Calculations on trigonal ordered ZnS$_{0.5}$Se$_{0.5}$ (P3m1) with PW91 yield a calculated band gap of 1.37 eV.